Calculated properties

HgPb₂Br₄ (space group C2/m, no. 12) by DFT-r2SCAN → reciprocal of the direction-averaged inverse hole effective mass 0.475 mₑ
Gd₂BiO₂ (space group I4/mmm, no. 139), under biaxial strain of +1% in the (001) plane by SCAN+rVV10 → near-Fermi-level density of states (DOS, window half-width ≈ 0.2 eV) 0.123 states/eV per atom, spin polarisation in the vicinity of the Fermi level -2.34 %, largest atomic spin magnetic moment 6.840 Bohr magnetons
Rh3Al5 (space group Fmm2) by DFT-PBEsol → near-Fermi-level density of states (DOS, window half-width ≈ 0.2 eV) 0.421 states/eV per atom
Al₄S₄TeSe (space group Imm2, no. 44) by DFT-HSE06 → ΔE_mix vs. I41md Al₂S₂Se and I41md Al₂S₂Te 1.526 meV atom⁻¹